With r2SCAN, we obtain for CsKUBr6 [F-43m] (remark: doubtful) a N(E) within ~0.4 eV of EF of 0.600 states/eV per atom and a spin polarisation near the Fermi level of 100 %.
Calculations on a Cu-on-Ga substitution (Cu(Ga)) (site 2 of 3) in Ga7Te10 [R32, rhombohedral] (1 of 14 replaced) with HSE06 yield a calculated largest energy gap near the Fermi level of 1.706 eV and a calculated energy gap between occupied and unoccupied states of 1.706 eV.